Computed values

Formula	System	Theory	Remark	Oxygen–hydrogen bond length [angstrom]	Oxygen–hafnium bond length [angstrom]	O–Cu(ads) bond length [angstrom]
OH-terminated m-HfO2(-111) (terminal OH: 2.3 nm⁻², bridging OH: 2.3 nm⁻²)	surface O atom (bonded to H and Hf, and to Cu of the adsorbate; 0.1 Å above the adsorbate-free surface's top heavy atom) beside the adsorbed product of the step O-H* + Cu(hfac)(vtms) → O-Cu(vtms)* + Hhfac (vtms = vinyltrimethylsilane), coverage 0.76 × 10¹⁴ cm⁻²	r²SCAN+rVV10	the product may have lower forms	0.96	2.11	1.96